Calculated properties

## niocalite Ca7NbSi4O17F
HSE06 results
theoretical minimum direct band gap: 5.59 eV
theoretical band gap including spin-orbit coupling: 5.57 eV

## NaLaSiO4 (Pnma)
HSE06 results
theoretical minimum direct band gap: 6.06 eV
theoretical band gap including spin-orbit coupling: 6.06 eV